First-principles data

VCrRh2 [P4/mmm]; r2SCAN meta-GGA; plasma energy: 4.21 eV; vF,rms: 3.79 ×10⁵ m/s; electrical resistivity times electron MFP: 11.3 ×10⁻¹⁶ Ω m²; lowest plasma frequency ωp: 4.09 eV; ωp,max: 4.45 eV; resistivity × MFP along the best axis: 10.7 ×10⁻¹⁶ Ω m²
Na3Ce2CrS6 [C2/m, monoclinic]; r2SCAN meta-GGA; plasma energy: 0.27 eV; vF,rms: 0.53 ×10⁵ m/s; electrical resistivity times electron MFP: 468 ×10⁻¹⁶ Ω m²; lowest plasma frequency ωp: 0.15 eV; ωp,max: 0.38 eV; resistivity × MFP along the best axis: 286 ×10⁻¹⁶ Ω m²